compound, space group, functional, remark, "energy of mixing ΔE_mix (reference states: CaLa2Pd3 and CaLa2Pt3, both in space group P4/mmm) [meV atom⁻¹]"
Ca2La4Pd3Pt3, I4/mmm, r2SCAN+SOC, doubtful: it includes the strain energy of another functional's geometry, -13.90